| crystal | system | theory | remark | result |
|---|---|---|---|---|
| Cl on O's site in amorphous InGaZnO4 | at an O site originally bonded to Zn at 1.96 Å, In at 2.03 Å, In at 2.08 Å | HISS | a learned potential made the glass; not checked against measurements; one site in one model | Fermi level, counted upwards from the conduction band minimum, at which the ion takes two electrons and parts into a neutral O vacancy and a distant ion (charge +1) -0.09 eV |
| P at the coincidence-site interface joining Cu(001) to TiN(001) | one solute per 0.83 nm² of interface, lattice-matched at 13:9 surface cells with a 33.7° twist, mismatch strain of 1.5% and 1.5% taken up by TiN | RPBE | the same calculation in r2SCAN missed its lab check; an idealized interface, with no sites tried inside the TiN | Rice-Wang change in the work of separation per solute atom (negative if embrittling) (solute on the Cu fracture surface) -0.73 eV |